TaLi3Se2Te2 [Cm]; HSE06 (remark: doubtful: it includes the strain energy of another functional's geometry); energy relative to the Cmm2 ordering: -0.007 meV/atom